First-principles data

We ran r²SCAN+rVV10 on Y2Sn3Sb (space group I41/amd) and found that its shear modulus is 39 GPa and its tensile modulus is 98 GPa.

When KTa3S6 (space group P-62m) is calculated with PBEsol, the shear modulus is 24 GPa and the tensile modulus is 61 GPa.